First-principles data

Within GFN1-xTB (tight binding), orthorhombic ordered Zr0.25Ti0.75O2 [C222] (uniaxially strained by +2% along [001], zero transverse strain) (remark: doubtful) is found to have a hole effective mass m_h* harmonically averaged over directions of 3.213 m_0.